We ran r²SCAN+rVV10 on B6 O12 Po1 (R-3) and found that its shear modulus is 23 GPa and its Young's modulus is 54 GPa.
When La4 O4 Se2 Te1 Zn1 (I-4m2) is calculated with r2SCAN, the shear modulus is 39 GPa and the Young's modulus is 98 GPa.
We ran r2SCAN on Sr4AlTi3O12 (Im-3m) and found that its shear modulus is 115 GPa and its Young's modulus is 285 GPa.
We ran r2SCAN on C3 La2 N6 (R-3c) and found that its shear modulus is 13 GPa and its Young's modulus is 36.6 GPa.
We ran r2SCAN on Ni1 Pt1 W1 (Imm2) and found that its shear modulus is 126 GPa and its Young's modulus is 331 GPa.
We ran r2SCAN on B6 N6 Zn1 (Pmm2) and found that its shear modulus is 72 GPa and its Young's modulus is 176 GPa.
When B5 Be3 Mo4 (P6<sub>3</sub>/mmc) is calculated with LDA, the shear modulus is 216 GPa and the Young's modulus is 520 GPa.
We ran r2SCAN on LuScO<sub>3</sub> (lutetium scandate) (P-1) and found that its shear modulus is 77 GPa and its Young's modulus is 200 GPa.
When B8 Cd4 Sn1 Zr5 (R3m) is calculated with r2SCAN, the shear modulus is 87 GPa and the Young's modulus is 213 GPa.
When Ca4 Ni3 O28 P8 V1 (P1) is calculated with r²SCAN+U, the shear modulus is 49 GPa and the Young's modulus is 122 GPa.
When Au2 F18 Hg2 Pd1 (P-3) is calculated with r²SCAN+rVV10, the shear modulus is 7 GPa and the Young's modulus is 19 GPa.
When MgFe3Ge2O8 (R-3m) is calculated with r²SCAN+U, the shear modulus is 74 GPa and the Young's modulus is 196 GPa.